We ran rev-vdW-DF2 on ZnPdCuSn [I-4m2, #119] and found that its volume is 16.2 Å³/atom.
When La2B3C [Imm2, #44] is calculated with r²SCAN, the volume is 12.9 Å³/atom.
When Rb2AuCl [Cmcm, #63] ([010] axis strained uniaxially by +1.2%) is calculated with TM, the volume is 35.7 Å³/atom.
We ran PET-OMAD-S+D3(BJ) (machine-learned potential) on BaSBr [Immm, #71] and found that its volume is 32.4 Å³/atom.
When GdSnN [P4/nmm, #129] (at 0.5 gigapascals) is calculated with r²SCAN, the volume is 22.2 Å³/atom.
We ran r²SCAN on ZnInAlS4 [I-4, #82] (+1.5% (100) biaxial strain) and found that its volume is 23.0 Å³/atom.
We ran SG4 on ordered PtS0.5Se0.5 [P-4m2, #115] ([110] axis strained uniaxially by -1%) and found that its volume is 19.6 Å³/atom.
We ran HSE06 on AlGa3Te6 [P1] and found that its volume is 32.4 Å³/atom.